Calculated properties

* amorphous GaZnO_x (Ga/Zn = 1/5), Zn atom (bonded to 4 O at 1.88 to 2.05 Å), defect-free, melt-quenched sample 6: r2SCAN with semicore states (remark: such values missed their lab check; a learned potential made the glass) ⁶⁷Zn NQCC (C_Q) 20.5 MHz
* NbN (space group Fm-3m), stretched along [210], otherwise unconstrained: DFT-r2SCAN (remark: in r2SCAN the structure is unstable, or nearly so, even before it's strained) ε_trans (⊥ load, ⊥ [001]) at ε_axial = +6.9% -3.8 %, ε_trans (⊥ load, ⊥ [001]) at ε_axial = +7.5% -4.6 %
* one additional F atom incorporated in an amorphous W2C matrix, single-cell value, site of lowest energy, neighbors W (2.22 Å), W (2.22 Å), W (2.31 Å), W (2.49 Å): DFT-r2SCAN (remark: a most stable site has a host atom moved to another place, and a lower one may have been missed; a learned potential made the glass) F net atomic charge (Bader partitioning) -0.79 e, partial atomic volume Ω_F (rough estimate) 5.7 Å³, largest displacement magnitude among host atoms (on W) 1.54 Å
* silicon dangling bond back-bonded to three oxygen atoms near the interface of SiO2 with Si0.75Ge0.25(001) coherently strained to Si, 3.6 Å into the amorphous SiO2 from interface 2, total charge 0, reaction: Si• + NH3 → Si-NH2 + H: LC-ωPBE (remark: one path at one site in one model; the bonds that change differ from those named; more than one step, with one saddle converged; not checked against measurements) energy at the top of the minimum-energy path relative to the unreacted neutral dangling bond and isolated NH3 0.28 eV
* Ni2Si (space group Pnma), In diffusion via vacancies, replacing nickel, paired with a nickel vacancy, b the shortest and c the longest axis: RPBE on r2SCAN geometries (remark: not checked against measurements; activation energies built on it missed their lab check) E_m along [100] 1.24 eV, upper bound on the migration barrier within the (001) plane 1.26 eV, upper-bound activation energy for migration in three dimensions 1.52 eV, highest transition-state energy among the impurity hops, referenced to the ground-state impurity–vacancy complex 0.96 eV
* tetragonal BaTiO3 (001) (space group P4mm) grown on SrO-terminated SrRuO3(001) and capped by SrO-terminated SrVO3(001), in short circuit, 17 cation planes thick, ending in TiO2, cubic perovskite SrRuO3 and cubic perovskite SrVO3 strained to fit the film, abrupt single-domain model, polarized away from the top interface, reached by spontaneous reversal from the opposite polarity, planes counted from the interface that the polarization points away from: r2SCAN+rVV10 (remark: not checked against measurements) local cation–anion polar displacement normal to the interface at cation plane 1 0.14 Å, local cation–anion polar displacement normal to the interface at cation plane 2 0.11 Å, local cation–anion polar displacement normal to the interface at cation plane 3 0.12 Å, local cation–anion polar displacement normal to the interface at cation plane 4 0.11 Å, local cation–anion polar displacement normal to the interface at cation plane 5 0.12 Å, local cation–anion polar displacement normal to the interface at cation plane 6 0.11 Å
* sphalerite-type CdTe, Pd at the Cd position (Pd_Cd), total spin moment of 3 μB in the +1 charge state and 2 μB in the 0 charge state: DFT-HSE06 (remark: such values missed their lab check) E(q = +1, R_eq of q = 0) − E(q = +1, R_eq of q = +1) 0.18 eV, Huang–Rhys factor on the q = +1 potential energy surface, starting from the q = 0 structure 22, 1D effective phonon energy ħΩ, charge +1, +1/0 CCD 7 meV, E(q = 0, R_eq of q = +1) − E(q = 0, R_eq of q = 0) 0.21 eV, Huang–Rhys factor on the q = 0 potential energy surface, starting from the q = +1 structure 24, 1D effective phonon energy ħΩ, charge 0, +1/0 CCD 8 meV
* Si2N2O (amorphous, surface groups per nm²: 1.7 NH2, 3.4 OH, 3.4 NH), etch step (*N)(*O)2Si(NH2) + HF(g) + HF(g) → (*N)(*O)2SiF + HF(g) + NH3(g) (HF replacing NH2, with a second HF as the proton's relay), at the silicon atom that originally has 1.63 and 1.64 Å Si-O bonds and 1.71 and 1.72 Å Si-N bonds, losing the 1.71 Å bond, 1.18 nm² per cell: RPBE//r2SCAN+rVV10 (remark: r2SCAN+rVV10 missed its lab check on barriers; a higher saddle may lie on the way; its edge-sharing tetrahedra may be unusually reactive; one patch of a glass that a learned potential made; one site of one small amorphous model; the saddle covers only a later part of the step; the surface is metastable, as it has a lower form) activation energy E_a with respect to the adsorbed reactant state 0.49 eV, energy of the transition state with respect to the infinitely separated reactants -0.52 eV, largest forward energy span between any two states of the reaction profile, including desorption 0.52 eV